Simulation summary

ordered Mg₀.₅Cd₀.₅S₀.₇₅Se₀.₂₅ (Cm), (010) slab, 10.3 Å film by LDA → electron affinity 4.13 eV
silver iridium bromide Ag₂IrBr₆ (R3̄) by HSE06+D3(BJ) → formation energy -0.52 eV per atom
ZnSiO3 (Pnc2) by r²SCAN → formation energy -2.21 eV per atom [experiment: ZnSiO3 (phase not stated): formation enthalpy -294.6 kcal/mol (298 K)]
Mg4CdTe5 (R3m), (11-20) surface, 6.8 Å film by r²SCAN → electron affinity 3.24 eV
TeI4 (P-1), neutral I vacancy (site 3 of 4), 30-atom cell by HSE06+D3(BJ) (remark: doubtful) → theoretical widest gap near the Fermi level 0.900 eV, theoretical gap between filled and empty levels 0.900 eV
La₂TaN₃O (Immm), (100) slab, 4.0 Å film by HSE → electron affinity 1.19 eV
molybdenum rhenium sulfide MoReS₄ (Pm), free-standing 2D crystal, 1 layer by HSE06+D3(BJ) → electron affinity 4.23 eV
BaCrO₄ (barium chromate(VI)) (I4₁/amd), point defect Cs_Ba, 1 in 6 by LDA (remark: doubtful) → net spin moment of the cell 0.915 μB, largest spin moment on one atom 0.071 μB